Simulation summary

Compound; System; Functional; d(I_ads–Ru_surf), shortest [Å]
I adatom on Ru(0001) precovered with 9.8 CO per nm²; slab cell with a surface area of 1.02 nm²; rev-vdW-DF2; 2.68